MoO2Cl2 in Cc was studied in rVV10 (remark: doubtful), where its mean electron effective mass equals 1.41 m_e.